Simulation summary

ZrCo₂Ga Heusler alloy; r2SCAN; net magnetic moment μ: 0.25 Bohr magnetons per atom
FeIn₂SnO₆ [R3̄], spins antiparallel between neighbouring (101̄1) planes; PBEsol; net magnetic moment μ: 0.00 Bohr magnetons per atom
CeSF [P63/mmc]; PBEsol; net magnetic moment μ: 0.33 Bohr magnetons per atom
Fe₃Pd₂Ni [C2/m], P = 9 GPa; AM05; net magnetic moment μ: 1.58 Bohr magnetons per atom